Computed values

Compound, Symmetry, System, Theory, Remark, Isotropic component of the aluminum-27 hyperfine interaction [MHz], ²⁷Al dipolar hyperfine coupling b (A∥ = a_iso + 2b) [MHz]
wurtzite AlN, P63mc, "P on Al's site, charge -1, spin 1/2, about Cs symmetry, nucleus: Al with 4 N at 1.87 to 1.90 Å, 6.63 Å from the atom with the most spin, mean of 2 alike", PBEsol on HSE06 geometries, "this charge is never the stable one; rough, as it's sensitive to the k-mesh; the isotropic part lacks core polarization", 8.95, 0.27
α-Al2O3, R-3c, "Ag on Al's site, charge 0, spin 1, about C3 symmetry, nucleus: Al with 6 O at 1.85 to 1.97 Å, 2.84 Å from the atom with the most spin, mean of 3 alike", PBEsol on HSE06 geometries, the isotropic part lacks core polarization, -4.36, 0.43